Simulation summary

Formula & System & Theory & Remark & Result \\
\hline
amorphous TiO$_2$ with 4.1 OH per 100 Å² of surface & reaction O-H* + HfCp(OMe)3 → O-Hf(C5H5)(OMe)2* + MeOH (HfCp(OMe)3 = (cyclopentadienyl)trimethoxohafnium), 1.46 nm² cell, gas at 10 Pa & transition-state theory on rev-vdW-DF2//r²SCAN+rVV10 & this method missed its lab check on sticking probabilities; one patch of a glass that a learned potential made; with estimated vibrations & log10(r$_{net}$ / s⁻¹) per site at 150 °C, competing reactions neglected 4.1; log10(r$_{net}$ / s⁻¹) per site at 250 °C, competing reactions neglected 4.1; log10(r$_{net}$ / s⁻¹) per site at 350 °C, competing reactions neglected 3.9; log10(r$_{net}$ / s⁻¹) per site at 450 °C, competing reactions neglected 3.1 \\
amorphous SiO$_2$ with 4.1 OH per 100 Å² of surface & reaction O-H* + HfCl4 → O-HfCl3* + HCl at a full inhibitor layer of (dimethylamino)trimethylsilane (bound by SiMe3(NMe2) + H* → SiC3H9* + C2H7N; 2.8 per nm²), less one molecule per cell,, 1.45 nm² cell, gas at 10 Pa & transition-state theory on HSE06-D3(BJ)//r²SCAN+rVV10 & not checked against measurements; one patch of a glass that a learned potential made; the slab has a lower form; with estimated vibrations & log10(r$_{net}$ / s⁻¹) per site at 150 °C, competing reactions neglected 3.1; log10(r$_{net}$ / s⁻¹) per site at 250 °C, competing reactions neglected 2.5; log10(r$_{net}$ / s⁻¹) per site at 350 °C, competing reactions neglected 2.0 \\
H-capped silicon (100)-(2×1) surface, one H on each atom of the dimers & reaction MoCl5 → MoCl4* + Cl* (opening one of the surface's Si-Si bonds), 1.18 nm² cell, gas at 10 Pa & transition-state theory on optB88-vdW//r²SCAN+rVV10 & r2SCAN+rVV10 missed its lab check on sticking probabilities; a lower path may exist; the product can fall back, so it assumes a further step that takes 1 s; with estimated vibrations & log10(r$_{net}$ / s⁻¹) per site at 150 °C, competing reactions neglected -5.8; log10(r$_{net}$ / s⁻¹) per site at 250 °C, competing reactions neglected -6.5; log10(r$_{net}$ / s⁻¹) per site at 350 °C, competing reactions neglected -7.6; log10(r$_{net}$ / s⁻¹) per site at 450 °C, competing reactions neglected -8.4 \\
amorphous HfO$_2$ with 6.7 OH per 100 Å² of surface & reaction [C2H5O]* + Hf(NMe2)4 → NMe2* + [C2H5O]Hf(NMe2)3 (Hf(NMe2)4 = tetrakis(dimethylamido)hafnium) at a full inhibitor layer of ethanol (bound by EtOH + OH* → C2H5O* + H2O; 5.9 per nm²), less one molecule per cell,, 1.19 nm² cell, gas at 10 Pa & transition-state theory on rev-vdW-DF2//r²SCAN+rVV10 & not checked against measurements; a higher saddle may lie on the way; an unconfirmed saddle; one patch of a glass that a learned potential made; with estimated vibrations & log10(r$_{net}$ / s⁻¹) per site at 150 °C, competing reactions neglected -30.3; log10(r$_{net}$ / s⁻¹) per site at 250 °C, competing reactions neglected -26.0; log10(r$_{net}$ / s⁻¹) per site at 350 °C, competing reactions neglected -23.1 \\
Cu$_2$O(100) with 5.6 bridging OH/nm² (model of native copper oxide) & reaction O-H* + TiCl4 → O-TiCl3* + HCl, 1.43 nm² cell, gas at 10 Pa & transition-state theory on rev-vdW-DF2//r²SCAN+rVV10 & this method missed its lab check on sticking probabilities; includes a rearrangement of the surface; other bonds change too; with estimated vibrations & log10(r$_{net}$ / s⁻¹) per site at 150 °C, competing reactions neglected 4.1; log10(r$_{net}$ / s⁻¹) per site at 250 °C, competing reactions neglected 3.6; log10(r$_{net}$ / s⁻¹) per site at 350 °C, competing reactions neglected 3.1; log10(r$_{net}$ / s⁻¹) per site at 450 °C, competing reactions neglected 2.7 \\
NH$_2$/NH-terminated amorphous Si$_3$N$_4$ (4.3 NH$_2$/nm², 4.3 NH/nm²) & reaction N-H* + HfCl4 → N-HfCl3* + HCl at a full inhibitor layer of butanoic acid (bound by nPrCOOH + NH2* → C4H7O2* + NH3; 4.3 per nm²), less one molecule per cell,, 1.16 nm² cell, gas at 10 Pa & transition-state theory on rev-vdW-DF2//r²SCAN+rVV10 & not checked against measurements; its edge-sharing tetrahedra may be unusually reactive; one patch of a glass that a learned potential made; the slab has a lower form; with estimated vibrations & log10(r$_{net}$ / s⁻¹) per site at 150 °C, competing reactions neglected -5.9; log10(r$_{net}$ / s⁻¹) per site at 250 °C, competing reactions neglected -3.9; log10(r$_{net}$ / s⁻¹) per site at 350 °C, competing reactions neglected -3.4 \\
amorphous Al$_2$O$_3$ with 7.2 OH per 100 Å² of surface & reaction O-H* + MoO2Cl2 → O-MoO2Cl* + HCl at a full inhibitor layer of 2,2,6,6-tetramethyl-3,5-heptanedione (enol) (bound by Hthd + OH* → C11H19O2* + H2O; 1.8 per nm²), less one molecule per cell,, 1.11 nm² cell, gas at 10 Pa & transition-state theory on rev-vdW-DF2//r²SCAN+rVV10 & not checked against measurements; one patch of a glass that a learned potential made; the slab has a lower form; with estimated vibrations & log10(r$_{net}$ / s⁻¹) per site at 250 °C, competing reactions neglected 4.2; log10(r$_{net}$ / s⁻¹) per site at 400 °C, competing reactions neglected 4.1; log10(r$_{net}$ / s⁻¹) per site at 550 °C, competing reactions neglected 4.0 \\
bare W(110) & reaction C3H9Si* + H2O → C3H10OSi + H* at a full inhibitor layer of chlorotrimethylsilane (bound by SiMe3Cl → SiC3H9* + Cl*; 2.0 per nm²), 1.48 nm² cell, gas at 10 Pa & transition-state theory on r²SCAN+rVV10 & this method missed its lab check on layers' densities and losses; a higher saddle may lie on the way; includes a rearrangement of the surface; with estimated vibrations & log10(r$_{net}$ / s⁻¹) per site at 150 °C, competing reactions neglected -8.0; log10(r$_{net}$ / s⁻¹) per site at 250 °C, competing reactions neglected -3.9; log10(r$_{net}$ / s⁻¹) per site at 350 °C, competing reactions neglected -1.1; log10(r$_{net}$ / s⁻¹) per site at 450 °C, competing reactions neglected 0.8 \\
bare TiN(100) slab & reaction RuO4 → RuO3* + O* at a full inhibitor layer of HCOOH (bound by HCOOH → CHO2* + ½ H2; 5.6 per nm²), less one molecule per cell,, 1.78 nm² cell, gas at 10 Pa & transition-state theory on r²SCAN+rVV10 & not checked against measurements; the product can fall back, so it assumes a further step that takes 1 s; with estimated vibrations & log10(r$_{net}$ / s⁻¹) per site at 150 °C, competing reactions neglected -7.1; log10(r$_{net}$ / s⁻¹) per site at 250 °C, competing reactions neglected -5.5; log10(r$_{net}$ / s⁻¹) per site at 350 °C, competing reactions neglected -4.5 \\
bare Ru(0001) & reaction HfCp(NMe2)3 → C11H22HfN3* + H* (by C-H scission; HfCp(NMe2)3 = (cyclopentadienyl)tris(dimethylamido)hafnium) at a full inhibitor layer of acetic acid (bound by AcOH → C2H3O2* + ½ H2; 7.6 per nm²), less one molecule per cell,, 1.57 nm² cell, gas at 10 Pa & transition-state theory on rev-vdW-DF2//r²SCAN+rVV10 & not checked against measurements; a product has no bond to the surface, and might desorb; assumes that the H is carried off; with estimated vibrations & log10(r$_{net}$ / s⁻¹) per site at 150 °C, competing reactions neglected -17.5; log10(r$_{net}$ / s⁻¹) per site at 250 °C, competing reactions neglected -15.5; log10(r$_{net}$ / s⁻¹) per site at 350 °C, competing reactions neglected -14.1 \\
bare Mo(110) surface & reaction hexyne → C6H9* + H* (by C-H scission; hexyne = 3-hexyne), 1.12 nm² cell, gas at 10 Pa & transition-state theory on r²SCAN+rVV10 & this method missed its lab check on sticking probabilities; assumes that the H is carried off & log10(r$_{net}$ / s⁻¹) per site at 150 °C, competing reactions neglected 4.5; log10(r$_{net}$ / s⁻¹) per site at 250 °C, competing reactions neglected 4.4; log10(r$_{net}$ / s⁻¹) per site at 350 °C, competing reactions neglected 4.4; log10(r$_{net}$ / s⁻¹) per site at 450 °C, competing reactions neglected 4.3 \\
hydroxylated monoclinic ZrO2(-111), with 4.5 bridging OH per nm² & reaction O-[C3H9Si]* + MoCl5 → O-MoCl4* + [C3H9Si]Cl at a full inhibitor layer of (dimethylamino)trimethylsilane (bound by SiMe3(NMe2) + H* → SiC3H9* + C2H7N; 3.0 per nm²), 1.33 nm² cell, gas at 10 Pa & transition-state theory on r²SCAN+rVV10 & not checked against measurements; a higher saddle may lie on the way; a surface atom is drawn up, over an unknown barrier; an unconfirmed saddle; other bonds change too; with estimated vibrations & log10(r$_{net}$ / s⁻¹) per site at 250 °C, competing reactions neglected -3.6; log10(r$_{net}$ / s⁻¹) per site at 400 °C, competing reactions neglected -2.9; log10(r$_{net}$ / s⁻¹) per site at 550 °C, competing reactions neglected -2.5 \\
bare Cu(111) surface & reaction HfCp(NMe2)3 → Hf(C5H5)(NMe2)2* + NMe2* (HfCp(NMe2)3 = (cyclopentadienyl)tris(dimethylamido)hafnium) at a full inhibitor layer of pyrrole (bound by pyrrole → C4H4N* + ½ H2; 4.0 per nm²), 1.48 nm² cell, gas at 10 Pa & transition-state theory on rev-vdW-DF2//r²SCAN+rVV10 & not checked against measurements; a product has no bond to the surface, and might desorb; an unconfirmed saddle; the inhibitors move aside, over an unknown barrier; the product can fall back, so it assumes a further step that takes 1 s; with estimated vibrations & log10(r$_{net}$ / s⁻¹) per site at 150 °C, competing reactions neglected -14.3; log10(r$_{net}$ / s⁻¹) per site at 250 °C, competing reactions neglected -12.7; log10(r$_{net}$ / s⁻¹) per site at 350 °C, competing reactions neglected -12.9 \\